Formula  Symmetry  Theory  Result
Cd5S4Te  I-4  DFT-PBEsol  elastic constant C13 49.96 GPa; elastic constant C33 69.19 GPa; elastic constant C44 24.37 GPa; Poisson's ratio (Hill average) 0.365; longitudinal speed of sound in a polycrystal 3.904 km/s; transverse speed of sound in a polycrystal 1.801 km/s
Ga4GeO4  I-4  DFT-PBEsol  elastic constant C13 69.88 GPa; elastic constant C33 127.6 GPa; elastic constant C44 49.88 GPa; Poisson's ratio (Hill average) 0.311; longitudinal speed of sound in a polycrystal 4.977 km/s; transverse speed of sound in a polycrystal 2.605 km/s
W-Pt-Cu compound WPt2Cu  P4/mmm  rev-vdW-DF2  elastic constant C13 190.1 GPa; elastic constant C33 308.2 GPa; elastic constant C44 133.4 GPa; Poisson's ratio (Hill average) 0.300; longitudinal speed of sound in a polycrystal 4.600 km/s; transverse speed of sound in a polycrystal 2.458 km/s
Ba-Rh compound Ba2Rh  P-3m1  DFT-PBEsol  elastic constant C13 5.02 GPa; elastic constant C33 13.85 GPa; elastic constant C44 2.29 GPa; Drude plasma energy (mean over directions) 3.094 eV; Drude plasma energy (in the basal plane) 3.122 eV; Drude plasma energy (along c) 3.036 eV